Computed values

At the CCSD(T)//ωB97X-D3(BJ) level, gaseous CrO2Me2 (name: dimethyldioxochromium) (remark: not checked against measurements; spin-contaminated; an electronic state is unsure) shows a vertical IP of 11.35 eV. According to PBE0-D3(BJ)//ωB97X-D3(BJ), gaseous CrO2HEt (name: ethylhydridodioxochromium) (remark: not checked against measurements; the double hybrid and the other functionals disagree) has a vertical IP of 10.51 eV, an AIE (cation rearranges) of 6.76 eV, an EA_v of 0.88 eV, an adiabatic EA (anion rearranges during geometry optimization) of 2.68 eV and an anion VDE (rearranged anion structure) of 3.29 eV. According to CCSD(T)//ωB97X-D3(BJ), gaseous GeH3(NEtMe) (name: (ethylmethylamino)germane) (remark: not checked against measurements) has a vertical IP of 8.32 eV and an IE_ad of 7.71 eV. At the B2GP-PLYP-D3(BJ)//ωB97X-D3(BJ) level, gaseous GeH3(NMe2) (name: (dimethylamino)germane) (remark: not checked against measurements) shows a vertical IP of 8.33 eV and an IE_ad of 7.71 eV. At the r2SCAN-D4//ωB97X-D3(BJ) level, gaseous Ag(Me-amd) (name: (N,N'-dimethylacetamidinato)silver) (remark: not checked against measurements) shows a vertical IP of 6.70 eV, an IE_ad of 6.54 eV, an EA_v of 0.71 eV, an adiabatic EA (anion rearranges during geometry optimization) of 1.09 eV and an anion VDE (rearranged anion structure) of 1.72 eV. At the r2SCAN-D4//ωB97X-D3(BJ) level, gaseous Mo(CF3)F5 (name: pentafluoro(trifluoromethyl)molybdenum) (remark: not checked against measurements) shows a vertical IP of 11.56 eV, an AIE (cation rearranges) of 8.69 eV, an EA_v of 2.94 eV, an electron affinity (adiabatic) of 3.80 eV and a vertical detachment energy of the anion of 4.44 eV. According to r2SCAN-D4//ωB97X-D3(BJ), gaseous MoCl3(OiPr) (name: trichloro(isopropoxo)molybdenum) (remark: not checked against measurements) has a vertical IP of 7.89 eV, an IE_ad of 7.63 eV, an EA_v of 1.14 eV, an electron affinity (adiabatic) of 2.12 eV and a vertical detachment energy of the anion of 2.88 eV. According to CCSD(T)//ωB97X-D3(BJ), gaseous SiH(vinyl) (name: hydrido(vinyl)silicon) (remark: not checked against measurements) has a vertical IP of 8.75 eV, an IE_ad of 8.30 eV, an EA_v of 0.86 eV, an electron affinity (adiabatic) of 0.97 eV and a vertical detachment energy of the anion of 0.98 eV.